Computed values

When the reaction Mo((CH3)3CN)2(N(CH3)2)2(g) + 2 SiH3CH3(g) → MoSi2(s) + 2 CH3C(CH2)CH3(g) + 2/3 CH2CCH2(g) + 2 CH3NCH2(g) + 20/3 H2(g) + N2(g) is calculated with ωB97M(2) with measured sublimation enthalpies and rev-vdW-DF2's formation energy of the solid (remark: the same calculation in ωB97M-V missed its lab check), the reaction enthalpy at 298 K is 3.40 eV.
We ran ωB97M(2) with measured sublimation enthalpies and rev-vdW-DF2's formation energy of the solid on the reaction 5 Ti(CH3CH(CH3)O)4(g) + 6 SiH3Cl(g) → Ti5Si3(s) + 20 CH3C(CH3)O(g) + 3 SiH2Cl2(g) + 16 H2(g) (remark: the same calculation in ωB97M-V missed its lab check) and found that its reaction enthalpy at 298 K is 25.20 eV.
When the reaction Ni(CH2CHCH2)Cp(g) + 2 SiH4(g) → NiSi2(s) + CpH(g) + 3/2 C2H2(g) + 9/2 H2(g) is calculated with ωB97M-V with measured sublimation enthalpies and rev-vdW-DF2's formation energy of the solid (remark: this method missed its lab check), the reaction enthalpy at 298 K is 0.61 eV.
When the reaction NiCp(NO)(g) + 2 Al(CH3)3(g) + H2(g) → NiAl(s) + AlCp(g) + CO(g) + 1/2 N2(g) + 5 CH4(g) is calculated with CCSD(T) with measured sublimation enthalpies and rev-vdW-DF2's formation energy of the solid, the reaction enthalpy at 298 K is -4.58 eV.
When the overall reaction Pt(CH$_{3}$)$_{2}$(CO)$_{2}$(g) + 7 H$_{2}$O$_{2}$(g) → Pt(s) + 2 CO$_{2}$(g) + 2 CO(g) + 10 H$_{2}$O(g) is calculated with ωB97M-V with measured sublimation enthalpies (remark: this method missed its lab check), the reaction enthalpy at 298 K is -23.26 eV.
We ran ωB97M(2) with measured sublimation enthalpies on the reaction Co(tmeda)Cl2(g) + CH3CH(CH3)OH(g) → Co(s) + tmeda(g) + CH3C(CH3)O(g) + 2 HCl(g) (tmeda: tetramethylethylenediamine) (remark: the same calculation in ωB97M-V missed its lab check) and found that its reaction enthalpy at 298 K is 2.16 eV.